LDA gives the (11-20) LiNbO3-type magnesium titanium trioxide surface (5.1 Å slab) (remark: doubtful: it includes the strain energy of another functional's geometry) a surface energy of 1.50 J/m².

LDA gives the (001) monoclinic ordered Sn0.5Ge0.5O2 surface (C2/m) (7.4 Å slab) (remark: doubtful: it includes the strain energy of another functional's geometry) a surface energy of 0.74 J/m².

r²SCAN+D3(BJ)+SOC predicts that the (100) tetragonal Nb2Ir2In surface (P4/mbm) (7.7 Å slab) (remark: doubtful: it includes the strain energy of another functional's geometry) has a surface energy of 2.73 J/m².

HSE06 gives the (010) orthorhombic Mg3S2Se surface (Immm) (13.2 Å slab) a surface energy of 0.40 J/m².

r2SCAN gives the (100) orthorhombic Hf2PdSi2 surface (Immm) (5.7 Å slab) a surface energy of 2.28 J/m².

r2SCAN gives the (110) surface of WNi3Zn2 (P4/mmm) (3.8 Å film) a surface energy of 2.23 J/m².

r²SCAN+rVV10 predicts that the (001) orthorhombic PbVO3Cl surface (Pnma) (10.7 Å slab) has a surface energy of 0.39 J/m².

PET-OMat-S (machine-learned potential) predicts that the (100) orthorhombic LaPtGa2Al surface (Imm2) (4.3 Å slab) has a surface energy of 1.11 J/m².

LDA predicts that the (100) surface of YScInN3 (P4/nmm) (9.9 Å film) (remark: doubtful: it includes the strain energy of another functional's geometry) has a surface energy of 2.18 J/m².

PET-OMat-S (machine-learned potential) predicts that the (010) surface of BaNiF4 (Cmc21) (21.6 Å film) has a surface energy of 0.30 J/m².

PBEsol predicts that the (110) tetragonal VWFe2 surface (P4/mmm) (7.8 Å slab) has a surface energy of 3.30 J/m².

r2SCAN predicts that the (010) surface of NbVSb4 (Cm) (3.6 Å film) has a surface energy of 0.89 J/m².